First-principles data

spinel ZnSc2O4, +2% isotropic strain within the (001) plane by DFT (PBEsol) => energy relative to the unstrained cell 6.817 meV/atom, mean in-plane stress, positive in tension 4.589 GPa